Task: estimate the rev-vdW-DF2 result for the reaction Co(iPr-amd)2* → Co(CH3CH(CH3)NC(CH3)NC(CH3)CH3)(iPr-amd)* + H* on Co/Si-terminated CoSi(100) precovered with 1.9 N(CH3)2 per nm² (1.56 nm² cell, iPr-amd: N,N'-diisopropylacetamidinate) (remark: this method missed its lab check on clean surfaces' barriers; close to its periodic image, so may depend on the cell's size; the barrier may be far too high, as the path may not begin at the reactant's lowest pose).
Answer: reaction barrier measured from the adsorbed reactant 1.94 eV

Q: What does PBEsol on HSE06 geometries give for a pair made of S replacing O and Ga replacing Si (S(O)–Ga(Si)) in α-quartz SiO₂ (space group P3₂21, #154) (charge +2, spin 1/2, about C1 symmetry, nucleus: Si with 3 O at 1.58 to 1.60 Å and 1 S at 2.35 Å, 2.35 Å from the atom with the most spin) (remark: the isotropic part lacks core polarization)?
A: The ²⁹Si isotropic hyperfine coupling constant is 18.9 MHz and the silicon-29 dipolar hyperfine coupling constant (A∥ − A_iso)/2 is 0.66 MHz.

Q: What does HSE06 on r²SCAN geometries give for an O atom (bonded to 3 Zn at 1.91 to 1.96 Å) in amorphous Ga-Zn-O with Ga:Zn = 1:5 (quenched sample no. 4, free of defects) (remark: such values missed their lab check; a learned potential made the glass)?
A: The ¹⁷O C_Q is 3.83 MHz.

Q: What does optB86b-vdW give for a bilayer of GaSe-type Ga2SeTe (Te-Ga-Ga-Se from the bottom) on SnSe2 in AbC AbbA stacking (stacking sequence read from the bottom up, capital letters denote anions, lattice-matched by strain) (remark: not checked against measurements; rough, as the gap is nearly or fully closed)?
A: The vacuum-aligned VBM (upper-side vacuum) is -5.383 eV and the CBM vs. vacuum (top surface) is -5.385 eV.

Task: estimate the r²SCAN+rVV10//rev-vdW-DF2 result for the reaction TaHCp2(NH)* → TaHCp2* + NH* on N-terminated ε-TaN(10-11) (remark: the same calculation in rev-vdW-DF2 missed its lab check).
Answer: reaction barrier measured from the adsorbed reactant 0.74 eV

Q: What does HSE06 give for a pair made of S replacing N and Li replacing Al (S(N)–Li(Al)) in AlN (charge 0, spin 1/2, about Cs symmetry, nucleus: Al with 4 N at 1.89 to 1.90 Å, 1.89 Å from the atom with the most spin) (remark: the isotropic part lacks core polarization)?
A: The ²⁷Al principal hyperfine constant A_ii (smallest in magnitude) is -24.4 MHz, the intermediate-magnitude principal value of the ²⁷Al hyperfine tensor is -26.2 MHz and the largest-magnitude principal value of the ²⁷Al hyperfine tensor is -26.8 MHz.

Task: estimate the RPBE//r²SCAN+rVV10 result for S-adsorbed Al(100) (θ = 12.6 S/nm², initially adsorbate-free surface) (1.27 nm² surface cell) (remark: a rebuilt layer, which a real surface needn't reach; r2SCAN+rVV10 missed its lab check on level shifts).
Answer: E_vac − E_F 5.01 eV and shift in work function (ΔΦ) caused by the surface modification 0.77 eV

Task: estimate the optB88-vdW//rev-vdW-DF2 result for the step from cyclo[C(CH₂O)CHCHCHCH]* and O* (initial state) to cyclo[C(CHO)CHCHCHCH]* and OH* (final state) on the Rh(100) facet (remark: not checked against measurements).
Answer: reaction energy for separately adsorbed reactants and products -0.22 eV

Q: What does HSE06 give for Be on Si's site next to Cl on C's site in 4H-SiC (space group P63mc) (in its lowest form at each charge) (remark: its two charges lie on unlike sites or axes; not checked against measurements)?
A: The ε(+1/0) − E_VBM at ΔV/V = -1.5% (hydrostatic) is 2.572 eV, the ε(+1/0) − E_VBM at ΔV/V = +1.5% (hydrostatic) is 2.514 eV, the defect level E(+1/0) − E_v, (001) biaxial strain of -2% is 2.525 eV, the defect level E(+1/0) − E_v, (001) biaxial strain of +2% is 2.359 eV, the defect level E(+1/0) − E_v in the most stable orientation, uniaxially stressed along [100] to -1% strain is 2.477 eV and the defect level E(+1/0) − E_v in the most stable orientation, uniaxially stressed along [100] to +1% strain is 2.482 eV.

Task: estimate the RPBE at r²SCAN's lattice result for a pair made of a H interstitial and Be replacing Ga (Hᵢ–Be(Ga)) in CuAu-I ordered In₀.₅Ga₀.₅As (space group P4̄m2, #115) (alternating In and Ga (001) layers (actual alloy largely disordered), q = 0, point group Cs) (remark: the cell may be too small).
Answer: H-As bond distance at the defect in the 64-site cell with one k-point 1.557 Å and Be-H bond distance at the defect in the 64-site cell with one k-point 1.788 Å

Task: estimate the ωB97M-V/SMD//B3LYP-D4 result for the third transition state in the aqueous cleavage of the Zn-O bond of Zn(OH)(H2O)2-OIn(OH)2(H2O) (a cluster model of an oxide of In, Ga, Zn or Sn, such as IGZO or ITO) by oxalic acid (3 further explicit waters, etchant at 1 mol/L, a path on which the metal first binds the new group; at this point: Zn-O breaks).
Answer: IAO charge on the central Zn atom 1.56 e and IAO partial charge of the leaving oxygen atom -0.93 e

Task: estimate the r2SCAN result for Li at the bcc Mo Σ9 (114)[11̄0] symmetric tilt GB (1 solute atom per 0.84 nm²) (remark: only its sign was checked against measurements).
Answer: Δ(2γ_int) per solute atom in the Rice-Wang model, solute at its most stable site on either fracture surface (negative = embrittling) -1.54 eV and Δ(2γ_int), solute at its most stable site on either fracture surface -0.29 J m⁻²

Task: estimate the TASK on r²SCAN geometries result for F-43m AlSb containing 5.4×10²⁰ cm⁻³ of Ge_Sb defects (3.12% of Sb sites) (non-SOC calculation, ordered array of charge-neutral dopants, undoped r2SCAN+rVV10 cell parameters) (remark: not checked against measurements).
Answer: free-hole density normalized to the dopant density (p/N_dop) 1

Task: estimate the PBE0-D3(BJ)/SMD//B3LYP-D4 result for the splitting of the silicon–hydrogen bond of Si(SiH₃)₃–H (a cluster mimicking silicon) by the F⁻ anion in water (associative pathway, 2 additional explicit waters, etchant concentration 1 mol/L) (remark: this method missed its lab check; the change with temperature is unreliable).
Answer: log10(k_Eyring/s⁻¹) per bond at 80 °C with 1 mol/L etchant -3.7

Task: estimate the HSE06 result for a pair made of Be replacing B and Be replacing B (Be(B)–Be(B)) in hexagonal BN (at the measured lattice, charge +1, spin 3/2, about C1 symmetry, nucleus: N with 2 B at 1.46 Å and 1 Be at 1.67 Å, 2.55 Å from the atom with the most spin).
Answer: a_iso(¹⁴N) 9.71 MHz, axial part b of the ¹⁴N hyperfine interaction (A∥ = a_iso + 2b) 10.2 MHz, ¹⁴N nuclear quadrupole coupling constant 4.41 MHz, electric field gradient asymmetry parameter 0.46, ∫(ρ↑ − ρ↓) dV over the atom's Voronoi cell 0.634 electrons and s-projected spin magnetization within the atom's PAW sphere 0.018 electrons

Q: What does rev-vdW-DF2//r²SCAN+rVV10 give for the etch step O3(g) → O (on 1 S) + O2 (near the surface, with no covalent bond to it) (O3 breaking its O-O bond) on one-layer WS₂ (1.39 nm² surface cell) (remark: not checked against measurements; a spin crossing wasn't calculated; its electronic state is in doubt)?
A: The energy barrier for the back reaction is 2.20 eV.

Q: What does RPBE + a Boltzmann size-effect model give for tetragonal Lu₂Au₂In (space group P4/mbm, #127) (single-crystalline, (111) top surface, in-plane current with I ⟂ [101̄], specularity parameter p = 0 at all surfaces) (remark: not checked against measurements; its bulk resistivity comes from a calculation that missed its lab check; the phonons aren't converged; the lattice has imaginary phonons at 295 K in one or more functionals)?
A: The resistivity at 295 K for a film thickness of 5 nm is 76.9 uOhm cm, the resistivity at 295 K for a film thickness of 10 nm is 63.5 uOhm cm and the resistivity at 295 K for a film thickness of 20 nm is 56.9 uOhm cm.

Task: estimate the HISS result for nitrogen interstitial close to the SiO₂/Si₃N₄ interface (a-Si₃N₄, 3.1 Å from interface 1, bonding 1 N + 2 Si (charge +1) / 3 Si (charge -3)) (remark: one site in one model; a metastable level in HSE06; the same calculation in HSE06 missed its lab check).
Answer: defect level (-1/-2) above E_V of a-Si₃N₄ 4.02 eV and defect level (-2/-3) above E_V of a-Si₃N₄ 3.78 eV

Task: estimate the r2SCAN result for a free-standing 2.94 nm thick (110) film of MoSi2 (space group I4/mmm) (13 atomic layers, with 5.6 H atoms/nm² adsorbed in an ordered layer on the top face) (remark: this method missed its lab check on elements' work functions).
Answer: average work function of the top and bottom surfaces 4.80 eV

Task: estimate the HSE06 result for a pair made of W replacing Hf and Ga replacing Hf (W(Hf)–Ga(Hf)) in ordered Hf₀.₅Zr₀.₅O₂ (space group Pc, #7) (ordered phase of the alloy, minimum-energy defect configuration at each q) (remark: the supercell may bias an open shell's anisotropy; not checked against measurements).
Answer: ε(+1/0) − E_VBM at ΔV/V = -1.5% (hydrostatic) 3.346 eV, ε(+1/0) − E_VBM at ΔV/V = +1.5% (hydrostatic) 3.343 eV, defect level E(+1/0) − E_v, (001) biaxial strain of -2% 3.329 eV, Fermi level above E_V at which the stable charge state changes between +1 and 0, at -1% strain under uniaxial stress along [100] 3.294 eV and Fermi level above E_V at which the stable charge state changes between +1 and 0, at +1% strain under uniaxial stress along [100] 3.384 eV

Task: estimate the r2SCAN result for an O atom (bonded to 2 In and 2 Zn; to 2 In and 1 Zn without the defect; 3.90 Å from the defect) at interstitial H (charge -1; as H on metal; nearest metals Zn at 1.6 Å, In at 1.8 Å, Zn at 2.3 Å, Zn at 3.3 Å and In at 3.4 Å) in amorphous In-Zn-O with In:Zn = 1:2 (remark: not checked against measurements; a learned potential made the glass; usually not the lowest form at this charge; without the cell's charged background, about 0.2 eV higher per unit of positive charge; with the core hole its sign may differ).
Answer: initial-state O 1s core-level shift (CLS) from the mean O binding energy in the defect-free film -0.28 eV and defect-induced initial-state shift in the O 1s binding energy of the same atom 0.20 eV

Q: What does r2SCAN give for diffusive transport of palladium in the bulk of copper (remark: this method missed its lab check)?
A: The Q_d, including any defect formation is 2.07 eV.

Task: estimate the one-shot HSE06 on r²SCAN+rVV10 orbitals and geometries result for a vacuum-separated ZrO₂ (001) slab containing 6 cation layers and constructed from the monoclinic structure (space group P21/c) (Nb,N co-doped 2×1 cell, 1 Nb on Zr and 1 N on O per 54 Å² cell, bare, dopants in the middle layers) (remark: not checked against measurements; the k-mesh can miss a band edge).
Answer: ionization energy of the surface with the higher vacuum level 8.73 eV, depth of the valence band maximum below the lower of the two surface vacuum levels 8.56 eV, depth of the conduction band minimum below the higher of the two surface vacuum levels 3.91 eV, lower-vacuum-level-side electron affinity 3.74 eV and calculated VBM–CBM gap (counting any surface states) 4.8 eV

Task: estimate the r²SCAN on HSE06 geometries result for a pair made of Y replacing Hf and Mg replacing Hf (Y(Hf)–Mg(Hf)) in monoclinic HfO₂ (space group P2₁/c, #14) (charge 0, spin 1/2, about C1 symmetry, nucleus: O with 1 O at 1.32 Å, 1 Hf at 2.29 Å and 1 Mg at 2.30 Å, with the most spin) (remark: the sign means little, as η is near 1).
Answer: ¹⁷O nuclear quadrupole coupling e²Qq/h 14.4 MHz

Q: What does PBE0-D3(BJ) on r²SCAN+rVV10 geometries give for the reaction Al-O + H2 → Al-H + H-O of one molecule with one Al-O bond in a-Al₃O₃N (at one 1.78 Å bond picked for a low product, with the attacked Al bonded to 4 O and 1 N, and the leaving O to 3 Al at angles of 131° and 134° to the bond) (remark: a learned potential made the glass; the attacked bond doesn't fully break)?
A: The calculated band gap E_g at Γ for the transition structure is 5.73 eV and the calculated E_g (supercell, Γ, product state) is 5.64 eV.

Q: What does PBEsol give for randomly placed Cl atoms on Al sites in Al3Sc (space group Pm-3m) (2.9 per 100 lattice sites, or 4% of the Al sites)?
A: The root-mean-square displacement of atoms from their ideal lattice positions is 0.10 Å and the maximum principal strain relative to the perfect crystal at equal volume, in any cell, ±2 percentage points is 0.4 %.

Task: estimate the harmonic transition-state theory on optB88-vdW//rev-vdW-DF2 result for the reaction hfac* → CF3CCHC(CF3)O* + O* on Al/Cu-terminated θ-CuAl2(101) (hfac: hexafluoroacetylacetonate) (remark: the same calculation in rev-vdW-DF2 missed its lab check on barriers; the surface itself rearranges; further bonds break past the saddle).
Answer: log10 of the forward rate coefficient in s⁻¹ at 200 °C 9.6, log10 of the forward rate coefficient in s⁻¹ at 300 °C 10.2 and log10 of the forward rate coefficient in s⁻¹ at 400 °C 10.6

Q: What does r2SCAN give for one boron atom introduced into the amorphous Al₆₀Ti₄₀ structure (in one cell, at the highest saddle of the easiest endless path, with nearby atoms Al 2.13, Al 2.18, Ti 2.23, Ti 2.46, Ti 2.55, Ti 2.58 Å away, without zero-point energy) (remark: not checked against measurements; a learned potential made the glass)?
A: The activation energy of permeation per atom, relative to α-rhombohedral B is 1.12 eV.

Q: What does HSE06 give for an O vacancy with added H near the interface of HfO2 on Ge(001) (0.4 Å into the amorphous HfO2 from interface 1, the upper (001) face of Ge against HfO2) (remark: one site in one model; a metastable level; includes a wider rearrangement of the stack; this method missed its lab check)?
A: The (+3/+2) charge transition level above the Ge VBM is 0.42 eV.

Q: What does r2SCAN give for an O atom (bonded to 2 In and 1 Ga; to 2 In and 2 Ga without the defect; 2.63 Å from the defect) at an O vacancy (charge +2; the missing O was bonded to 3 Ga; nearest metals Ga at 1.6 Å, Ga at 2.0 Å, Ga at 2.1 Å, In at 2.9 Å and Ga at 3.6 Å) in amorphous In-Ga-O with In:Ga = 1:5 (remark: such values missed their lab check; a learned potential made the glass)?
A: The ¹⁷O C_Q is 3.40 MHz and the quadrupolar asymmetry parameter η_Q is 0.39.

Task: estimate the PBEsol on r²SCAN geometries result for Sb on Rh's site in RhAl (space group Pm-3m) (remark: not checked against measurements; may not be converged with the cell's size).
Answer: dissolution energy of Sb with elemental bulk Sb and Rh as reference states 5.19 eV

Q: What does PBEsol on HSE06 geometries give for a pair made of a substitutional Mg atom and a substitutional Be atom (Mg(C)–Be(C)) in cubic diamond (C) (charge +1, spin 1/2, about Cs symmetry, nucleus: Mg with 1 Be at 1.91 Å and 8 C at 2.02 to 2.58 Å, part of the defect, 2.02 Å from the atom with the most spin)?
A: The ²⁵Mg quadrupolar coupling constant C_Q is -15.2 MHz and the ∫(ρ↑ − ρ↓) dV over the atom's Voronoi cell is 0.049 electrons.